1. Mg4Pt2PdIn (R-3m, no. 166): HISS DOS within ~0.2 eV of E_F 0.271 states/eV per atom
2. Sb4AlP5 (I-4m2, no. 119): r²SCAN+D3(BJ) DOS within ~0.2 eV of E_F 0.333 states/eV per atom
3. Ta2Al3 (Cmcm, no. 63), under 15 GPa: DFT (PBEsol) DOS within ~0.2 eV of E_F 0.547 states/eV per atom
4. TiTa4Cr5 (P4/mmm, no. 123): vdW-DF3-opt2 DOS within ~0.2 eV of E_F 1.209 states/eV per atom
5. FeNi5 (Cmmm, no. 65): mBEEF DOS within ~0.2 eV of E_F 0.638 states/eV per atom, near-E_F spin polarization -52.34 %, largest single-site spin moment (m_max) 3.094 μB
6. Mn3Pd (I4/mmm, no. 139), using the Mn3Co cell parameters: vdW-DF2 DOS within ~0.2 eV of E_F 1.220 states/eV per atom
7. ordered In0.5Ga0.5Bi (I-42d, no. 122), under biaxial strain of +3.6% in the (001) plane: optPBE-vdW DOS within ~0.2 eV of E_F 0.119 states/eV per atom
8. NiAgCu6 (Pmm2, no. 25), under biaxial strain of -1% in the (010) plane: r²SCAN+SOC DOS within ~0.2 eV of E_F 0.390 states/eV per atom
9. BaSrAgCuO4 (Pmmm, no. 47), under +2.4% shear between [100] and [001]: r2SCAN meta-GGA DOS within ~0.2 eV of E_F 0.159 states/eV per atom, energy relative to the unstrained structure 1.096 meV atom⁻¹, shear stress 0.979 GPa
10. PSb2Te4 (R-3m, no. 166): rVV10 DOS within ~0.2 eV of E_F 0.602 states/eV per atom, elastic stiffness constant C11 44.85 GPa, elastic stiffness constant C12 53.54 GPa, elastic stiffness constant C13 28.68 GPa, elastic stiffness constant C33 48.08 GPa, elastic stiffness constant C44 4.11 GPa
11. VMo3 (Fm-3m, no. 225), under 2.5 GPa: SG4 DOS within ~0.2 eV of E_F 0.523 states/eV per atom, average Fermi velocity 6.524 10⁵ m/s
12. InMnOSe (P4/nmm): PBEsol+U+SOC DOS within ~0.2 eV of E_F 0.588 states/eV per atom, largest single-site spin moment (m_max) 4.333 μB, maximum magnitude of the site-projected orbital moment 0.007 μB